Simulation summary

Ge3Mg2 (space group Pnnm) by rMS-RPBEl → theoretical energy band gap 0.0 eV
IrNaSe2 (space group R3m) by PBEsol (remark: doubtful) → average electronic part of the relative permittivity 12.90, mean long-wavelength refractive index 3.591
In2SnS (space group I-42d), -0.75% biaxial strain in the (001) plane by r2SCAN (remark: without LO-TO splitting) → highest optical phonon frequency at Γ 226 1/cm
AgPtW6 (space group Pm-3) by PBEsol → electronic DOS in a window of about ±0.2 eV centered on the Fermi energy 0.911 states/eV per atom